First-principles data

r2SCAN+rVV10, against HSE06's band edges gives chromium incorporated on the silicon sublattice in CdCuAgSiTe4 in I-4, No. 82 a defect's acceptor level, above the valence-band top of 0.77 eV and a defect's deepest level, from the nearer band edge of 0.40 eV. r2SCAN+rVV10, Reuss's bound at 300 K predicts that InTi2N in P6_3/mmc, No. 194 has a Reuss bulk modulus at 300 K by r2SCAN of 146.8 GPa. r2SCAN+rVV10 gives the (11-20) face of Mg17Sr2 in R-3m, No. 166 a surface energy of 0.82 J/m2. r2SCAN gives the (10-10) surface of Zr6N in P-3m1 a surface energy of 1.90 J/m2. r2SCAN+rVV10 predicts that a neutral missing zinc atom in Zn2Cd2TeSe3 in C2, No. 5 (Zn-rich limit) has a defect formation energy of 3.27 eV. r2SCAN predicts that the (023) surface of HfTa2N4 in Cmcm has a surface energy of 1.42 J/m2. r2SCAN+rVV10 predicts that Ga2Mg5La in Immm, No. 71 has a bulk modulus of 51 GPa. r2SCAN+rVV10 gives Hf3Te in I-4, No. 82 a density of 12.65 g/cm³, an energy above competing phases of 20 meV/atom, a cohesive energy of 6.06 eV/atom and a states at Fermi level of 0.58 per eV per atom. r2SCAN+U gives TiNi24Sr23O72 in P1, No. 1 a density of 5.29 g/cm³ and an energy above competing phases of 37 meV/atom. r2SCAN predicts that SnGa32Ba7O56 in C2, No. 5 has an energy of formation of -2.24 eV/atom. PBEsol gives Sn3AgSr3 in C2/m, No. 12 a net moment of 0.00 μB/atom. r2SCAN gives CuMg3Sc4 in Im-3m, No. 229 a shear modulus of 44 GPa and a Young's modulus of 106 GPa. r2SCANh predicts that VIn3O6 in R-3, No. 148 has a computed band gap of 1.38 eV. r2SCAN gives the (110) face of Zr2O in Pbcn, No. 60 a work function of 2.72 eV. HSE06 gives SrLiP in P6_3/mmc, No. 194 a computed least direct gap of 2.18 eV. r2SCAN+rVV10 gives Pd3Ca2Ge in R-3m, No. 166 a net moment of 0.00 μB/atom. r2SCAN+rVV10 predicts that Cu2SiTe3 in Imm2, No. 44 has an energy of formation of -0.09 eV/atom. r2SCAN+rVV10 predicts that a neutral missing silicon atom in Li2SiS3 in Cmc2_1, No. 36 has a change of the net moment by a vacancy of 0.00 μB. a search for hops corrected in HSE06 (with a learned potential, which alone relaxed some or all structures) gives ferroelectric lithium tantalate in R3c, No. 161 a migration barrier for O by vacancies in all three directions, by HSE06 of 0.94 eV. r2SCAN predicts that Al5Pt2Ba in Immm, No. 71 has a bulk modulus of 76 GPa. r2SCAN, Reuss's bound at 300 K gives Ga3Sr3N5 in P-1, No. 2 a Reuss bulk modulus at 300 K by r2SCAN of 97.6 GPa. r2SCAN predicts that the (10-10) face of Nb2CAs MAX phase has a work function of 4.30 eV. r2SCAN+rVV10 predicts that PtCuSn2 in P-3m1 has a net moment of 0.00 μB/atom. r2SCAN gives LaRu4Ge6 in I-42m a mean energy of a set of vacancies of 2.21 eV. r2SCAN gives hafnium lead carbide (Hf2PbC) in P6_3/mmc, No. 194 an energy of formation of -0.73 eV/atom. r2SCAN predicts that GaPd3Ca2 in R-3m, No. 166 has a density of 6.93 g/cm³, an energy above competing phases of -31 meV/atom, a cohesive energy of 4.03 eV/atom and a states at Fermi level of 0.42 per eV per atom. r2SCAN gives CaGeB2O6 in R-3, No. 148 an electronic permittivity by r2SCAN of 3.11. r2SCAN predicts that GaNbSi in Fdd2, No. 43 has a mean surface energy of the equilibrium shape of 1.848 J/m², a share of the equilibrium shape on its main form of face of 37 %, a flatness of the equilibrium shape of 1.12, an elongation of the equilibrium shape of 1.04, a sphericity of the equilibrium shape of 0.95 and a formation energy of a 5 nm particle of -0.160 eV per atom. r2SCAN predicts that the (0001) face of ilmenite cadmium titanium oxide has a surface energy of 0.85 J/m2. HSE06, as a correction to r2SCAN+rVV10 predicts that the (221) face of HgAg2GeTe3S in Cm, No. 8 (remark: from the mean of two faces 0.4 eV apart; a learned potential puts a cut that couldn't be used 0.06 J/m² lower) has an ionisation energy by HSE06 at the most stable face of 5.54 eV and an electron affinity by HSE06 of 4.75 eV. PBEsol predicts that Fe2LaGe2 in I4/mmm, No. 139 has a bulk modulus of 122 GPa. the study of adsorption in BEEF-vdW (on RPBE's structures) gives the (110) face of half-Heusler RhTiSb a spread of the adsorption energy of CO over BEEF-vdW's ensemble of 0.14 eV.